Simulation summary

| crystal | symmetry | theory | enthalpy of mixing ΔH_mix from the P6̄m2 end members CdCaAsCl and CdCaPCl [meV/atom] |
|---|---|---|---|
| Cd₄Ca₄As₃PCl₄ | P6̄m2 | PBE+D4 | -0.173 |